Simulation summary

Sc6Al3InN10 [Amm2] by r2SCAN (remark: doubtful: the cell and its end members may not have kept one structure) => energy relative to the composition-weighted average of Sc3In2N5 and Sc3Al2N5 in their I4/mmm forms 13.62 meV atom⁻¹
Sc6AlIn3N10 [Amm2] by revPBE (remark: doubtful: it includes the strain energy of another functional's geometry) => energy relative to the composition-weighted average of Sc3In2N5 and Sc3Al2N5 in their I4/mmm forms 11.60 meV atom⁻¹